Q: What does HSE give for an indium-on-scandium substitution (In_Sc) (14-fold site) in Sc3Se (space group Pnma, no. 62) (1 in 24)?
A: The density of states within about 0.4 eV of the Fermi level is 0.616 states/eV per atom.

Q: What does optPBE-vdW give for Pd2In3 (space group C2/m, no. 12)?
A: The density of states within about 0.4 eV of the Fermi level is 0.294 states/eV per atom.

Q: What does LDA give for a neutral nitrogen vacancy (V_N) (site 2 of 2) in Ti5CN4 (space group I4/mmm, no. 139) (50-atom cell)?
A: The density of states within about 0.4 eV of the Fermi level is 0.388 states/eV per atom.

Task: estimate the HSE result for a neutral rhodium-on-silicon antisite (Rh_Si) in EuRhAl4Si2 (space group P4/mmm, no. 123) (32-atom cell).
Answer: density of states within about 0.4 eV of the Fermi level 0.255 states/eV per atom, spin polarisation near the Fermi level 3.59 %, net spin moment of the cell 27.88 μB and largest spin moment on one atom 6.909 μB

Q: What does GGA-PBEsol give for LaNpAu4Ge4 (space group Cmmm)?
A: The density of states within about 0.4 eV of the Fermi level is 1.699 states/eV per atom and the highest zone-centre vibration of the computed cell is 285.6 cm⁻¹.

Q: What does WC give for a magnesium-on-lithium substitution (Mg_Li) in LiNi2P2 (space group I4/mmm, no. 139) (1 in 5)?
A: The density of states within about 0.4 eV of the Fermi level is 0.501 states/eV per atom.

Q: What does HSE give for Mg2YAg (space group Cmcm)?
A: The density of states within about 0.4 eV of the Fermi level is 0.517 states/eV per atom.

Q: What does r2SCAN+SOC give for a lead-on-indium substitution (Pb_In) (site 3 of 5) in In5N3P2 (space group Cm, no. 8) (1 in 15)?
A: The density of states within about 0.4 eV of the Fermi level is 0.102 states/eV per atom.

Q: What does GGA-PBEsol give for Ti2C (space group Fd-3m)?
A: The density of states within about 0.4 eV of the Fermi level is 0.522 states/eV per atom.

Task: estimate the r²SCAN result for YRhAu2 (space group I4/mmm).
Answer: density of states within about 0.4 eV of the Fermi level 0.388 states/eV per atom

Task: estimate the HSE result for In substituting for Ga (site 2 of 3) in U2RuGa8 (space group P4/mmm) (12.5% In) (remark: not the ground state).
Answer: density of states within about 0.4 eV of the Fermi level 0.324 states/eV per atom, spin polarisation near the Fermi level -4.21 %, net spin moment of the cell 5.39 μB and largest spin moment on one atom 2.325 μB

Task: estimate the LDA result for Pd substituting for Pt in BaPt2 (space group Fd-3m) (1 in 16).
Answer: density of states within about 0.4 eV of the Fermi level 0.475 states/eV per atom